DFT-HSE06 run on an O vacancy with added 2 H near the interface of amorphous Al2O3 on amorphous SiO2, 2.1 Å into the amorphous Al2O3 from interface 1 (remark: one site in one model; an unsure charge correction; a lower structure may be missing; not checked against measurements) finished: EB (bound if positive) relative to 2 separate interstitial H atoms at 2.1 Å in a-Al2O3, for EF = E_midgap(a-Al2O3) = 0.37 eV